According to r2SCAN+rVV10, a Cl atom (bonded to Ta of the surface) of reacted SiH3Cl (split into SiH2 (on N and Ta), H (on Ta) and Cl (on Ta)) on uncovered, distorted (100) face of TaN in its cubic phase (coverage 0.65 per nm²) (remark: the thin slab distorts; the surface is metastable, as it has a lower form; other products may be lower) has a Cl–Ta(surf) bond length of 2.42 Å and a height h above the top non-H atom of the adsorbate-free slab of 1.9 Å.